Computed values

Calculations on extra O atom at an interstitial site near the amorphous HfO2/amorphous InGa3Zn2O8 interface (a-HfO2 at 0.0 Å from interface 2, charge state +2: 2 O, charge state -2: 2 Hf + 1 In + 1 Zn) with HSE06 (remark: one site in one model; shallow levels aren't counted; includes a wider rearrangement of the stack; the defect moves or rebonds away from this site; its depth differs with its charge) yield a stable charge state q at E_F = E_V (amorphous InGa3Zn2O8) of 2 e and a stable defect charge for the Fermi level at the bottom of the conduction band of amorphous InGa3Zn2O8 of -2 e.
Calculations on C on Si's site next to Ge on Si's site in β-Si3N4 (P63/m) (net spin 1 μB at charge +1 and 0 μB at charge 0, in a metastable form at charge 0) with HSE06 (remark: one vibration describes it poorly; such values missed their lab check) yield an accepting-mode phonon energy ħΩ for charge state +1, along the +1/0 configuration coordinate of 40 meV, a Huang–Rhys factor in charge state 0, starting from the geometry of charge state +1 of 21, an accepting-mode phonon energy ħΩ for charge state 0, along the +1/0 configuration coordinate of 70 meV and a spectral width of the emission at T = 0 K (e⁻ capture, initial q = +1) of 0.44 eV.
With r2SCAN, we obtain for Si_Al–Li_Al in AlN (charge 0, C1 symmetry, local vibrational mode: the 2nd highest of 2, mainly a stretch of N-Li, in a phonon gap) (remark: its lab check passed, but had no case like this) a harm. freq. of 602 1/cm and a harmonic LVM frequency for ¹⁵N instead of ¹⁴N at one nitrogen located 1.95 Å from the defect lithium of 598 1/cm.
With r2SCAN, we obtain for an O atom (of a hydroxyl; neighbours Zn at 1.98 Å (which has 4 O), In at 2.24 Å (6 O), In at 2.39 Å (6 O); H at 0.968 Å; 0.97 Å from the defect) at interstitial H (charge -1; as a hydroxyl; nearest metals Zn at 2.4 Å, In at 2.6 Å, In at 2.7 Å, Ga at 2.9 Å and Zn at 2.9 Å) in amorphous In-Ga-Zn oxide (In:Ga:Zn = 1:1:2) (remark: not checked against measurements; a learned potential made the glass; it may ionize in a larger cell; metals trap two of the electrons, and in HSE06 such forms are almost never as stable as charge +1; includes a lasting rearrangement of the glass; without the cell's charged background, about 0.2 eV higher per unit of positive charge; with the core hole its sign may differ) an initial-state contribution to the O 1s binding energy shift from the average over O atoms in the defect-free film of 0.81 eV and an initial-state ΔBE(O 1s) vs. the same atom without the defect of 1.75 eV.
Calculations on ZrCl3 adsorbed on Al-terminated D023-ZrAl3(110) with detailed balance with unit sticking on r2SCAN+rVV10//rev-vdW-DF2 (remark: the same calculation in rev-vdW-DF2 missed its lab check on binding energies) yield a log10(k_des/s⁻¹) at 200 °C of -12.7, a log10(k_des/s⁻¹) at 300 °C of -7.5 and a log10(k_des/s⁻¹) at 400 °C of -3.8.
Calculations on Si3H8* → SiH3SiH2SiH2* + H*, Ni/Si-terminated NiSi(111), 0.6 iPr-dad nm⁻² precoverage (1.54 nm² cell, iPr-dad: 1,4-diisopropyl-1,4-diazabutadiene) with harmonic transition-state theory on optB88-vdW//rev-vdW-DF2 (remark: the same calculation in rev-vdW-DF2 missed its lab check on clean surfaces' barriers; getting through the layer probably has a higher barrier; no saddle, as the path falls straight to the products) yield a log10(k_rev/s⁻¹) at 300 °C, per site at unit coverages of 2.3 and a decadic logarithm of the reactive sticking coefficient at 300 °C in the absence of blocking by the layer of 0.0.
With r2SCAN+rVV10, we obtain for polar orthorhombic (Pca21) ZrO2 with In on 6.25% of the cation sites and compensating vacancies on 1.56% of the O sites (clamped to the polar phase's (111) plane at +2% biaxial strain, in its own lowest orientation, one quasi-random Zr30In2O63 cell) (remark: not checked against measurements) a ΔE relative to the polar Pca2_1 film of 0.0 meV per formula unit.
Calculations on the reaction N-H* + AlMe3 → N-AlMe2* + CH4 (first ligand exchange) on aminated monoclinic HfO2(001), with 3.8 bridging NH2 and 3.8 bridging OH per nm² (periodic cell with a 1.06 nm² cross section) with r2SCAN+rVV10 yield a ZPE correction to the activation energy relative to the adsorbed state of -0.11 eV, a ΔZPE (separated reactants → transition state) of -0.04 eV, a ZPE contribution to the adsorption energy of the intact reactant of 0.07 eV and a ΔE_ZPE of reaction, separated products minus separated reactants of 0.01 eV.
With B3LYP-D4/C-PCM, we obtain for the first saddle point for aqueous hydrolysis of the Si-N bond of Si(NH2)2(OH)-NHSiH3, a cluster model of silicon nitride, by water (4 further explicit waters, in pure water, associative path; at this point: Si-O forms) a distance between the central Si and the leaving N of 1.728 Å, an imag. freq. (abs. value) of 102 1/cm, a silicon–oxygen separation along the forming bond of 2.343 Å and an entering group–reaction centre–leaving group angle of 81 °.
With rev-vdW-DF2, we obtain for Ru(CH3C(CH)C(CH2)CH3) adsorbed on Ru/Si-terminated CsCl-type RuSi(110) precovered with 14.4 Si per nm² (simulation cell of 0.97 nm² in the surface plane) (remark: the surface itself rearranges; an adsorbed state may be short-lived) an adsorbate net charge from Bader charge analysis of -1.31 e, a work function change upon adsorption, ΔΦ of -0.52 eV and an upper end of the adsorbate's harmonic vibrational spectrum of 3089 1/cm.
Calculations on an O vacancy near the interface of HfO2/SiO2 on Si(001) (model 2) (1.1 Å into the amorphous HfO2 from interface 3, the second interface of SiO2 with HfO2, at a site bonded to 2 Hf + 1 Si, Fermi level at the VBM of Si, against O2 molecules) with HSE06 (remark: one site in one model; includes a wider rearrangement of the stack; not converged with the cell's size; a lower structure may be missing; not checked against measurements) yield an E^f (q = +2) of 4.12 eV.
With r2SCAN+rVV10 on rev-vdW-DF2 geometries, we obtain for an ordered monolayer of the thiol C12H26S (R-SH → RS* + ½ H2, R = dodecyl) on clean Cu(110) single-crystal surface (5.58 molecules/nm², 1 per cell) (remark: not checked against measurements) a WF of the uncoated surface of 4.55 eV.
With PBE0-D3(BJ) on r2SCAN+rVV10 geometries, we obtain for one NO molecule in a-SiBCN containing 8 at.% H (Si28B24N54C8H10 cell) (lowest-energy site in one cell, centered 2.88 Å from the nearest atom of the pristine glass, shortest N–N contact 2.73 Å) (remark: not checked against measurements; the glass is a bond-switching model; bonds of the glass change; the search can miss sites where the gas takes an electron or reacts; for the intact gas, which may also react with the glass; counted from a lower form of the glass) an E_sol (vs. free gas, < 0 if bound) of -0.39 eV.
Calculations on a thin-film GaN(0001) capacitor (wurtzite phase, RuO2-terminated SrRuO3(001) electrodes, short-circuited) (8 cation layers, ideal cubic perovskite SrRuO3 strained to fit the film, single domain) with RPBE on r2SCAN+rVV10 geometries (remark: the same calculation in r2SCAN+rVV10 missed its lab check; an electrode reconstructed; an interface reacted; a band edge may be pinned at the Fermi level; includes any change in the interface's bonding) yield a ΔΦ_B for electrons (P away from electrode − P toward electrode) of 1.11 eV.
Calculations on Ca on Al's site in zinc-blende AlP (F-43m) with DD-RSH-CAM (remark: this method missed its lab check on levels) yield a ZPL position for electron capture by a center of charge 0 of 1.77 eV, a lattice relaxation energy for electron capture by the 0 charge state of 0.36 eV, an average phonon energy for electron capture in charge state 0 of 34 meV, a lower bound on the electron–phonon coupling strength (Huang–Rhys S) for electron capture at defect charge 0 of 10.6, a classical energy barrier to non-radiative electron capture by the defect in charge state 0 of 1.39 eV and an emission peak energy for radiative electron capture in charge state 0 of 1.41 eV.
Calculations on the reaction MoO2(acac)2(g) + 6 SiH(CH3)3(g) → Mo(s) + 5 Si(CH3)3(OH)(g) + 3 CHCCCH(g) + SiO(g) + 7 H2(g) + CH4(g) (acac: acetylacetonate) with ωB97M-V with measured sublimation enthalpies (remark: this method missed its lab check) yield a reaction enthalpy at 298 K of 9.83 eV.
With r2SCAN, we obtain for Si_Zr–Nb_Zr in monoclinic ZrO2 (charge +1, C1 symmetry, atom: the defect's Si, with 4 O as neighbours) an Einstein wavenumber ν̃_E in the stiffest direction with the remaining atoms held fixed of 634 1/cm, a ν̃_E (intermediate-stiffness axis, all other atoms fixed) of 609 1/cm and an Einstein-oscillator wavenumber ν̃_E for one atom vibrating along its axis of smallest force constant in an otherwise rigid lattice of 508 1/cm.
With PBEsol ΔSCF on r2SCAN+rVV10 geometries, we obtain for an N atom (bonded to 2 C and Ga) of intact adsorbed Ga(NMe2)3 on amorphous InGaZnO4 with 6.9 OH per nm² (coverage 0.86 per nm²) (remark: its lab check passed, but had no case like this; one small patch, and a learned potential made the glass; the surface is metastable, as it has a lower form; a bond of the surface opens) a N 1s BE (vs. E_vac of the adsorbate-free surface, one-point calibration to experiment) of 402.91 eV.
With RPBE//rev-vdW-DF2, we obtain for the reaction Rh(Cp)* → Rh(cyclo[CCHCHCHCH])* + H* on Al/Rh-terminated RhAl(110) precovered with 3.0 Cl per nm² (1.01 nm² cell) an activation barrier relative to the adsorbed reactant of 1.61 eV and an activation energy of the reverse reaction from the separately adsorbed products of 0.74 eV.
With CCSD(T)//ωB97X-D3(BJ), we obtain for the gas-phase conversion of Ga(CH3)I2 to GaI3 via protonolysis by HI with release of CH4 a H(products) − H(reactants) at 298 K of -119.7 kJ/mol.
Calculations on the dissociation of adsorbed CH3CHCH2 into adsorbed CH2CHCH2 and adsorbed H on the Si-terminated (011) surface of PtSi (b < a < c setting) precovered with 15.8 Si per nm² (simulation cell of 1.58 nm² in the surface plane) with harmonic transition-state theory on optB88-vdW//rev-vdW-DF2 (remark: the same calculation in rev-vdW-DF2 missed its lab check on clean surfaces' barriers; the surface itself rearranges; the barrier may be too high, as the path starts above the reactants' lowest state; the search may have missed a lower arrangement of the layer) yield a 200 °C forward rate constant, log10(k/s⁻¹) of -5.4, a 300 °C forward rate constant, log10(k/s⁻¹) of -2.1 and a 400 °C forward rate constant, log10(k/s⁻¹) of 0.3.
With r2SCAN, we obtain for the F-O pair (both atoms off-center substitutionals on Ir sites) in Ir (Fm-3m, #225) (108-site supercell, r = 2.56 Å, lattice-site spacing 2.72 Å, no neighbours of the host in common, F with 2 Ir neighbours, O with 3 Ir neighbours) a d_min(O-Ir) of 2.00 Å and an offset Δr(O) from the lattice site of 1.12 Å.
Calculations on N_O–N_O in hexagonal La2O3 (P-3m1, #164) (charge +2, at a 6-fold site of O and a 4-fold site of O, Cs symmetry, local vibrational mode: the only one, mainly a stretch of N-N) with PBEsol at r2SCAN's lattice (remark: its lab check passed, but had no case like this) yield a harm. freq. of 1472 1/cm.
Calculations on the sublimation of 1/2 mol of solid Pt2(CO)2Cl4 to give 1 mol of gaseous PtCCl2O (molecular crystal in the P42/m structure, primitive cell of 2 formula units) with rev-vdW-DF2 (remark: this method missed its lab check on differences between like compounds; this functional's sublimation energies depend on the pseudopotentials) yield an energy of sublimation in the static-lattice approximation of 159.5 kJ/mol and an enthalpy of sublimation at 298 K of 154.0 kJ/mol.